Computed values

Crystal & Space group & Case & Theory & Remark & Result \\
\hline
LaGd5PtMg2 & Amm2 & - & MS-B86bl & - & magnetization M 4.62 μB/atom \\
Pd5Zn4Al & P4/mmm & (110) surface, 8.6 Å film & HSE06 & doubtful: it includes the strain energy of another functional's geometry & surface energy per unit area 1.21 J/m² \\
Ta$_6$W$_5$Ru & Immm & neutral tungsten vacancy (VW) (site 1 of 3), 24-atom cell & r²SCAN+SOC & - & near-Fermi-level density of states (DOS, window half-width ≈ 0.4 eV) 0.649 states/eV per atom \\
La$_2$OSe$_2$ (110) & Cmc2$_1$ & 12.0 Å film & r²SCAN & - & surface energy per unit area 0.90 J/m² \\
VPt$_7$ (100) & I4/mmm & 3.9 Å film & LDA & doubtful: it includes the strain energy of another functional's geometry & surface energy per unit area 2.80 J/m² \\
TiMo (100) & Pmmn & 11.1 Å film & r²SCAN & - & average nearest-neighbor distance 2.625 Å; height difference between the highest and lowest nuclei in the film 9.212 Å; min. internuclear distance 2.527 Å \\
Li2MnTeO6 & R3 & V substituting for Te, 1 in 4 & r²SCAN & - & total spin magnetic moment of the cell 11 Bohr magnetons; maximum atom-resolved spin moment 2.608 Bohr magnetons \\
Zr$_3$ZnIn$_2$ (110) & P4/mmm & 6.5 Å film & HISS & - & calculated E$_g$ 0.00 eV \\
TaIr$_2$ & Pnma & niobium at the tantalum position (NbTa), 1 in 8 & PET-OMat-S (machine-learned potential) & - & ΔE$_{sub}$ 0.29 eV \\
KCaBr$_3$ & R$\bar{3}$ & neutral bromine-on-calcium antisite defect (BrCa), 30-atom cell & r²SCAN & - & calculated largest energy gap near the Fermi level 3.880 eV; calculated energy gap between occupied and unoccupied states 0.800 eV \\
FeCo$_5$Zn$_2$ & I4/mmm & - & PBEsol & - & magnetization M 1.16 μB/atom \\
Ti$_2$Ru$_3$Sb$_2$ (11$\bar{2}$0) & R3m & 4.4 Å film & r²SCAN+SOC & doubtful: it includes the strain energy of another functional's geometry & surface energy per unit area 1.66 J/m² \\